| Formula | Space group | Case | Theory | Volume per atom [Å³/atom] |
|---|---|---|---|---|
| CSbV2 | P63/mmc | - | DFT (r2SCAN) | 13.6 |
| Ag4SrZn | P-6m2 | under biaxial strain of +3% in the (0001) plane | DFT-LDA | 20.3 |
| SrTaO3 | I4/mcm | +0.5% uniaxial strain along [110] | DFT (r2SCAN) | 13.2 |
| Co3Si | Pm-3m | spin-unpolarized | DFT (PBEsol) | 10.1 |
| Al8NbTi3 | Cm | uniaxial strain ε = -1% along [010] | MACE-MPA-0 (machine-learned potential) | 15.8 |
| Ca2Rh3Zn | R-3m | uniaxial strain ε = +1% along [0001] | SOGGA | 17.3 |
| AsP2Se6Tl | P21 | - | DFT (PBEsol) | 25.7 |
| Cs3GeSb3 | Cm | - | MACE-MPA-0 (machine-learned potential) | 43.5 |
| Cd2GeP2Sb2Sn | C2 | - | PET-OMat-S (machine-learned potential) | 29.3 |
| Fe5PdPt4 | Pmmm | at 4 GPa | DFT (PBEsol) | 13.1 |
| Co2TaTi | Pmmm | P4/mmm-ordered | DFT (r2SCAN) | 13.5 |
| ZrAgSn | Pnma | - | PET-OMAD-S (machine-learned potential) | 20.1 |